Computed values

DFT (r2SCAN) predicts that Er2RuAu3Sn2 (P-4m2) (remark: doubtful: the cell and its end members may not have kept one structure) has a mixing energy relative to ErAu2Sn and ErRu2Sn in the Fm-3m structure of 100.7 meV/atom.
SevenNet-0 (machine-learned potential) predicts that LaY2ScO6(010) (No. 8) (5.6 Å film) has a surface energy γ of 1.05 J/m^2.
DFT (r2SCAN) predicts that Sc6RuCo(100) (No. 139) (4.4 Å film) has a magnetic moment of 0.13 μB per atom.
hybrid DFT (HSE06) gives a two-dimensional crystal of WSnS2Te2 (No. 8) (3 layers) (remark: doubtful) a work function of 5.44 eV.
DFT (LDA) gives CsNa2TaS4 (No. 121) a theoretical Eg of 2.41 eV.
DFT (LDA) gives MgZn2S3 (No. 44) a theoretical minimum vertical band gap of 2.206 eV.
TM predicts that a neutral missing Hf atom (next to 5 Co, 7 Cr and 4 Hf) in HfCrCo (No. 38) (36-atom cell, from the pure elements) (remark: doubtful: it includes the strain energy of another functional's geometry) has a defect formation energy of 4.13 eV.
TM predicts that Sc2BiSbTe6 (No. 6) has a theoretical Eg of 0.68 eV.
BEEF-vdW gives LaCoC2(010) (No. 38) (11.3 Å film) an electronic DOS in a window of about ±0.2 eV centered on the Fermi energy of 0.310 states/eV per atom.
r2SCAN+D3(BJ) predicts that Mg3Sc4Cu(110) (No. 123) (11.5 Å film) (remark: doubtful: it includes the strain energy of another functional's geometry) has a surface energy γ of 1.40 J/m^2.
r2SCAN+SOC gives K substituting for Ba (14-fold site) in Ba3Ga2Al3 (P63/mmc) (1 in 12) an electronic DOS in a window of about ±0.4 eV centered on the Fermi energy of 0.426 states/eV per atom.
DFT (r2SCAN) predicts that a neutral missing Ga atom in In5Ga2Sn4 (No. 12) (33-atom cell) has a mean outward displacement of first-shell atoms from the defect site of -0.132 Å and a maximum change in position of a host atom of 0.752 Å.
HISS+SOC gives the (100) surface of TaPd2 (Immm) (4.3 Å film) an electronic DOS in a window of about ±0.2 eV centered on the Fermi energy of 0.479 states/eV per atom.
DFT (PBEsol) gives the (110) surface of Pb4SSe2Te (P4/mmm) (12.3 Å film) a theoretical minimum vertical band gap of 0.643 eV.
hybrid DFT (HSE06) predicts that Sc substituting for Zn (site 2 of 2) in Zn3Ta2O8 (C2/c) (1 in 6) has an a of 8.871 Å, a cell length b of 8.460 Å, a unit-cell parameter c of 9.572 Å, an average distance from the dopant site to its 4 nearest neighbors of 1.990 Å and a relative variation of the volume per atom of 1.478 %.
hybrid DFT (HSE06) gives MgPd5Zn2(100) (No. 139) (8.2 Å film) (remark: doubtful: it includes the strain energy of another functional's geometry) a surface energy γ of 1.37 J/m^2.
DFT (PBEsol) predicts that TaFeB4(11-20) (No. 191) (7.7 Å film) has a magnetic moment of 0.16 μB per atom.
r2SCAN+D3(BJ) predicts that W2IrRh(100) (No. 139) (9.7 Å film) has a surface energy γ of 4.07 J/m^2.
hybrid DFT (HSE06) predicts that Lu5ScIrO12 (No. 1) has a cell volume per atom of 12.6 A^3/atom.
hybrid DFT (HSE06) predicts that Zn7Ga3 (P-1) has an electronic DOS in a window of about ±0.2 eV centered on the Fermi energy of 0.233 states/eV per atom.
hybrid DFT (HSE06) predicts that a neutral Ca vacancy in CaMg11Pd (C2/m) (52-atom cell, from the pure elements) (remark: doubtful: it includes the strain energy of another functional's geometry) has a defect formation energy of 2.17 eV.
hybrid DFT (HSE06) predicts that Hg at the In position (site 3 of 3) in In2AlAs3 (No. 5) (8.33% Hg) has a theoretical largest spacing between adjacent energy levels near the Fermi level of 0.912 eV and a theoretical E_gap (HOMO-LUMO) of 0.000 eV.
vdW-DF predicts that a neutral missing La atom in La6YSe8 (No. 139) (30-atom cell) has an electronic DOS in a window of about ±0.4 eV centered on the Fermi energy of 0.486 states/eV per atom.
r2SCAN+rVV10 gives Ni at the Au position (site 2 of 2) in Tl2Au4S3 (No. 59) (1 in 16) a net spin magnetic moment per cell of 1 μB and a maximum local spin moment of 0.773 μB.